orthorhombic Ba2Fe4P3Br3 [Amm2], under uniaxial strain of +3% in the [100] direction
functional: PET-OMat-S (machine-learned potential)
strain energy per atom: 3.057 meV atom⁻¹
uniaxial normal stress (compression negative): 1.319 GPa

LiCu3 [I4/mmm]
functional: GGA-PBE
lattice constant a: 3.649 Å
c: 7.346 Å
mass per unit volume: 6.708 g/cm^3
average distance from each atom to its closest neighbor: 2.580 Å